Computed values

Within r2SCAN, a Zn atom (bonded to 4 O; 3.52 Å from the defect) at an O vacancy with one H 2.1 Å away (charge -1; as H on metal; the missing O was bonded to 3 Ga; the metals nearest to the vacant site are Ga at 1.5 Å, Ga at 1.7 Å, Ga at 2.5 Å, Ga at 3.5 Å and Zn at 3.5 Å) in amorphous Ga-Zn-O with Ga:Zn = 5:1 (remark: such values missed their lab check; a learned potential made the glass; metals trap two of the electrons) is found to have a quadrupole coupling C_Q of ⁶⁷Zn of 41.1 MHz and a field-gradient asymmetry η of 0.60.

Within HSE06 on r²SCAN geometries, a Zn atom (neighbours O at 1.98, 1.98 and 2.05 Å; H at 1.63 Å; nearest metal In at 3.16 Å; 1.63 Å from the defect) at an O vacancy holding two H (charge +2; as one H on metal and a hydroxyl; the missing O was bonded to 2 In and 1 Zn; nearest metals Zn at 1.9 Å, In at 2.3 Å, In at 2.5 Å, Zn at 2.7 Å and In at 3.4 Å) in amorphous In-Zn-O with In:Zn = 5:1 (remark: such values missed their lab check; a learned potential made the glass; the sign means little, as η is near 1) is found to have a quadrupole coupling C_Q of ⁶⁷Zn of -11.4 MHz and a field-gradient asymmetry η of 0.99.

Within HSE06 on r²SCAN geometries, a Zn atom (neighbours O at 1.90, 1.93 and 2.11 Å; H at 1.55 Å; nearest metal Zn at 2.55 Å; 1.55 Å from the defect) at an O vacancy with one H 3.5 Å away (charge -1; as H on metal; the missing O was bonded to 1 In and 3 Zn; the metals nearest to the vacant site are Zn at 1.5 Å, Zn at 2.0 Å, Zn at 2.1 Å, In at 2.1 Å and In at 3.5 Å) in amorphous In-Zn-O with In:Zn = 1:3 (remark: such values missed their lab check; a learned potential made the glass; it may ionize in a larger cell; metals trap two of the electrons, and in HSE06 such forms are almost never as stable as charge +1; the sign means little, as η is near 1) is found to have a quadrupole coupling C_Q of ⁶⁷Zn of -29.5 MHz and a field-gradient asymmetry η of 0.85.

Within HSE06 on r²SCAN geometries, a Zn atom (bonded to 4 O; 3.53 Å from the defect) at an O vacancy (charge 0; the missing O was bonded to 1 Ga and 3 Zn; nearest metals Ga at 1.5 Å, Zn at 1.6 Å, Zn at 2.7 Å, Zn at 2.8 Å and Zn at 3.1 Å) in amorphous Ga-Zn-O with Ga:Zn = 1:5 (remark: such values missed their lab check; a learned potential made the glass) is found to have a quadrupole coupling C_Q of ⁶⁷Zn of 21.4 MHz.

Within r2SCAN, a Zn atom (bonded to 4 O; 2.80 Å from the defect) at an O vacancy holding two H (charge 0; as two H on metals; the missing O was bonded to 2 In and 2 Zn; nearest metals Zn at 2.1 Å, Zn at 2.1 Å, In at 2.2 Å, In at 2.8 Å and Zn at 3.2 Å) in amorphous In-Zn oxide (In:Zn = 1:5) (remark: such values missed their lab check; a learned potential made the glass) is found to have a quadrupole coupling C_Q of ⁶⁷Zn of 22.2 MHz and a field-gradient asymmetry η of 0.28.

A Zn atom (bonded to 4 O; 2.24 Å from the defect) at an O vacancy holding one H (charge -1; as H on metal; the missing O was bonded to 2 In and 2 Zn; nearest metals Zn at 1.7 Å, In at 1.9 Å, Zn at 2.2 Å, In at 2.4 Å and Zn at 3.3 Å) in amorphous In-Ga-Zn oxide (In:Ga:Zn = 3:1:1) was studied in LAK on r²SCAN geometries (remark: such values missed their lab check; a learned potential made the glass; it may ionize in a larger cell; metals trap two of the electrons, and in HSE06 such forms are almost never as stable as charge +1), where its quadrupole coupling C_Q of ⁶⁷Zn equals 28.2 MHz.

A Zn atom (bonded to 4 O; 3.53 Å from the defect) at an O vacancy holding one H (charge +1; as H on metal; the missing O was bonded to 2 Ga and 2 Zn; nearest metals Zn at 1.8 Å, Ga at 1.9 Å, Ga at 2.4 Å, Zn at 2.4 Å and Ga at 3.5 Å) in amorphous In-Ga-Zn oxide (In:Ga:Zn = 1:3:6) was studied in r2SCAN (remark: such values missed their lab check; a learned potential made the glass), where its quadrupole coupling C_Q of ⁶⁷Zn equals 15.0 MHz and its field-gradient asymmetry η equals 0.88.

A Zn atom (bonded to 3 O; to 4 O without the defect; 2.29 Å from the defect) at an O vacancy holding one H (charge -1; as H on metal; the missing O was bonded to 4 Zn; nearest metals Zn at 1.7 Å, Zn at 2.0 Å, Zn at 2.3 Å, Zn at 2.7 Å and Zn at 3.3 Å) in amorphous Ga-Zn-O with Ga:Zn = 1:2 was studied in HSE06 on r²SCAN geometries (remark: such values missed their lab check; a learned potential made the glass; it may ionize in a larger cell; metals trap two of the electrons, and in HSE06 such forms are almost never as stable as charge +1; includes a lasting rearrangement of the glass), where its quadrupole coupling C_Q of ⁶⁷Zn equals 46.8 MHz.